Computed values

formula & case & theory & remark & result \\
\hline
reaction Ni(CH2CHCH2)2(g) + 3 SiH3Cl(g) → NiSi2(s) + SiCl3CH2CHCH2(g) + CH3CHCH2(g) + 4 H2(g) & - & rev-vdW-DF2 & this method missed its lab check, putting depositions too far uphill & reaction energy (electronic) -3.22 eV; Δ$_r$G at 200 °C, p$_i$ = 1 bar for every gas -4.17 eV; Δ$_r$G at 300 °C, p$_i$ = 1 bar for every gas -4.37 eV; Δ$_r$G at 400 °C, p$_i$ = 1 bar for every gas -4.57 eV \\
C$_2$H$_4$ on the Ge(100)-(2×1):H surface, one H on every dimer atom & coverage 0.78 per nm², reacted: C2H5 (with H from the surface, on Ge) & HSE06-D3//r2SCAN+rVV10 & not checked against measurements; other products may be lower & adsorption energy with surface reaction, referenced to the gas-phase molecule (exothermic negative) -1.63 eV \\
Si–O bond cleavage in SiF$_3$-OAl(OH)$_2$(H$_2$O) (aluminum silicate cluster model) by HF$_2$⁻ in aqueous solution & with 3 extra explicit water molecules and 1 M etchant, via an associative route other than the lowest route identified & ωB97M-V/C-PCM//B3LYP-D4 & this method missed its lab check; the metal has fewer neighbors than in many solids, so may react far more easily than its film; the metal may hold too few waters; forms with a further bridge, which can be much lower, were left out & ΔG‡ at 25 °C (maximum rise in G from the reactants or any prior minimum) 55.7 kJ/mol \\
surface reaction CHCHO_ads → C$_2$H$_2$_ads + O_ads on single-crystal Ir(100) & - & rev-vdW-DF2 & not checked against measurements & reaction energy relative to isolated adsorbed species, without coadsorbate interactions -0.42 eV \\
amorphous In-Ga-Zn oxide (In:Ga:Zn = 1:4:1) & Zn atom (bonded to 4 O at 1.90 to 2.05 Å), defect-free, quenched sample 4 & r2SCAN with semicore states & such values missed their lab check; a learned potential made the glass & zinc-67 quadrupolar coupling C_Q 19.3 MHz \\
alpha-cristobalite SiO$_2$ (101) surface carrying 4.9 × 10¹⁴ single silanols/cm² & band of the O-H stretch of weakly hydrogen-bonded OH bonded to Si (the lower in wavenumber of 2 such; one mode per cell) at the reacting site before the step O-H* + SiH3(NiPr2) → O-SiH3* + HNiPr2, 1.6 nm² supercell & GGA-PBEsol & not checked against measurements; rough, from few k-points & infrared intensity per cell, sum of the two in-plane polarizations 540 km/mol \\
HBr on As-S-dimer-terminated GaAs(100) with (2×2) periodicity & molecularly adsorbed at 0.78 per nm² & r2SCAN+rVV10 & - & Br-H(ads)···S hydrogen bond length (shortest, H···S) 2.08 Å; maximum change in Br–H bond length upon adsorption 0.057 Å \\
amorphous ZrO$_2$ film on amorphous Al$_2$O$_3$ & O atom (bonded to 3 Zr at 2.02 to 2.25 Å; 4.0 Å from the defect's centre; 4.8 Å into the amorphous ZrO2 from the interface) at interstitial H (charge -1; 2.0 Å into the amorphous ZrO2 from the interface) in a stack & HSE06 ΔSCF & atoms' shifts narrowly missed their lab check; one small model of the interface & E$_B$(O 1s, with defect) − E$_B$(O 1s, same atom without defect) -0.36 eV \\